## TiN(111), with a full layer of O in the places of the next N, and H on one O in three, carrying the product of O-H* + MoCp2H2 → O-MoH(C5H5)2* + H2, H2 adsorbed, 0.93 nm² cell
rev-vdW-DF2//r2SCAN+rVV10 results
remark: not checked against measurements; the precursor's own reaction is doubtful; the reference surface relaxed to a lower form
molecular adsorption energy, E(surface + molecule) − E(surface) − E(molecule): -0.11 eV

## a-HfO2 slab with 6.7 surface OH per nm², Hf(NO3)4 adsorbed on a full inhibitor layer of acetic acid (bound by AcOH + OH* → C2H3O2* + H2O; 6.7 per nm²), supercell area of 1.19 nm²
rev-vdW-DF2//r2SCAN+rVV10 results
remark: not checked against measurements; one patch of a glass that a learned potential made
molecular adsorption energy, E(surface + molecule) − E(surface) − E(molecule): -1.51 eV

## bare Mo(110) surface, bis(cyclopentadienyl)dimethylhafnium adsorbed, supercell area of 1.12 nm²
rev-vdW-DF2//r2SCAN+rVV10 results
remark: this method missed its lab check on desorption; the adsorbed molecule has a nearly broken bond
molecular adsorption energy, E(surface + molecule) − E(surface) − E(molecule): -1.86 eV

## silicon (100) surface, 2×1 dimer reconstruction, with one hydrogen atom on each dimer atom, bis(acetylacetonato)dicarbonylruthenium adsorbed, supercell area of 2.36 nm²
r2SCAN+rVV10 results
remark: not checked against measurements
molecular adsorption energy, E(surface + molecule) − E(surface) − E(molecule): -0.58 eV

## bare C54-TiSi2(001), H2 adsorbed on a full inhibitor layer of ethanol (bound by EtOH → C2H5O* + H*; 5.1 per nm²), 1.57 nm² cell
rev-vdW-DF2//r2SCAN+rVV10 results
remark: r2SCAN+rVV10 missed its lab check on layers' densities and losses; the reference surface relaxed to a lower form; the slab has a lower form
molecular adsorption energy, E(surface + molecule) − E(surface) − E(molecule): -0.04 eV

## bare W(110) surface, MoF6 adsorbed on a full inhibitor layer of butanethiol (bound by BuSH → C4H9S* + ½ H2; 6.1 per nm²), less one molecule per cell,, supercell area of 1.48 nm²
optB88-vdW//r2SCAN+rVV10 results
remark: not checked against measurements; the inhibitors move aside, over an unknown barrier; the reference layer relaxed to a lower form
molecular adsorption energy, E(surface + molecule) − E(surface) − E(molecule): -2.86 eV

## bare Ru(0001) surface, triisobutylaluminium adsorbed on a full inhibitor layer of butanethiol (bound by BuSH → C4H9S* + ½ H2; 5.7 per nm²), less one molecule per cell,, supercell area of 1.57 nm²
rev-vdW-DF2//r2SCAN+rVV10 results
remark: not checked against measurements
molecular adsorption energy, E(surface + molecule) − E(surface) − E(molecule): -0.69 eV

## bare Pt(111) surface, tris(acetylacetonato)ruthenium adsorbed, supercell area of 1.67 nm²
optB88-vdW//r2SCAN+rVV10 results
remark: not checked against measurements; its electronic state is in doubt; the adsorbed molecule has a nearly broken bond
molecular adsorption energy, E(surface + molecule) − E(surface) − E(molecule): -2.41 eV